RPBE predicts that the Ru-doped Σ9 (221)[1-10] symmetric tilt grain boundary in fcc Ir (solute coverage of 1.13 nm⁻²) (remark: the same calculation in r2SCAN missed its lab check) has an impurity segregation energy at its preferred segregation site, relative to its preferred site in bulk iridium (negative if bound) of -0.05 eV.

RPBE gives S interfacial diffusion along the coincidence boundary between Ir(111) and 3C-SiC(111) terminated by Si (4:3 surface unit cells, twist angle 30°, in-plane strain in SiC of 1.9% and 1.9%) (remark: the same calculation in r2SCAN missed its lab check; an idealized interface) a ΔE for moving the solute from its most stable bulk Ir site to the segregation site (negative = downhill) of -1.08 eV.

RPBE+D4 predicts that Th diffusion along the coincidence interface of Ir(111) with two sheets of graphene (matched at 13:16 surface cells, rotated by 13.9°, graphene strained by -0.5% and -0.5%) (remark: the same calculation in r2SCAN missed its lab check; an idealized interface; its electronic state is unsure; its dispersion energy is unsure) has a ΔE for moving the solute from its most stable bulk Ir site to the segregation site (negative = downhill) of -4.61 eV.

RPBE predicts that Th diffusion along the coincidence interface of Ir(111) with N-terminated wurtzite AlN(000-1) (matched at 4:3 surface cells, rotated by 30°, AlN strained by 1% and 1%) (remark: the same calculation in r2SCAN missed its lab check; an idealized interface) has a ΔE for moving the solute from its most stable bulk Ir site to the segregation site (negative = downhill) of -4.15 eV.